First-principles data

Crystal  Case  Method  Remark  Quadrupole coupling C_Q of ⁶⁷Zn [MHz]
amorphous InGaZnO<sub>4</sub> generated with a cooling rate of 270 K/ps  Zn atom (bonded to 4 O and 1 H; to 4 O without the defect; 1.93 Å from the defect) at an O vacancy holding one H (charge -1; as H on metal; the missing O was bonded to 2 In, 1 Ga and 1 Zn; nearest metals Ga at 1.8 Å, Zn at 1.9 Å, In at 2.3 Å, In at 3.5 Å and In at 3.6 Å)  HSE06 on r2SCAN geometries  such values missed their lab check; a learned potential made the glass; metals trap two of the electrons, and in HSE06 such forms are almost never as stable as charge +1; includes a lasting rearrangement of the glass  34.1